Calculated properties

compound & space group & method & remark & magnetic moment [μB/atom] \\
\hline
Co6 Sc1 Ti1 & Fm-3m, no. 225 & r²SCAN & - & 0.83 \\
Cd2 Ga1 S4 Y1 & P-3m1, no. 164 & HSE & - & 0.00 \\
Ga1 Li1 Pt2 & Fm-3m, no. 225 & r²SCAN & - & 0.00 \\
Th3In & P4122 & r²SCAN & - & 0.00 \\
Ba4 Br2 Sb5 & I4/mmm, no. 139 & r2SCAN+rVV10 & - & 0.00 \\
O7 Sb1 Sm3 & Cmcm, no. 63 & r²SCAN & 4f moments left out & 0.00 \\
La6RuPt & P21/m & GGA-PBEsol & - & 0.00 \\
Br2 O1 Ti1 & Imm2, no. 44 & r²SCAN & - & 0.00 \\
Cu1 Fe1 La2 O6 & R-3, no. 148 & r2SCAN+U & - & 0.30 \\
Mo1 S4 Ta1 & Pmma, no. 51 & rev-vdW-DF2 & - & 0.00 \\
Pd1 Si3 Th2 & P6/mmm, no. 191 & r²SCAN & - & 0.00 \\
Al2 C1 Te1 & I-42d, no. 122 & r2SCAN+rVV10 & - & 0.00 \\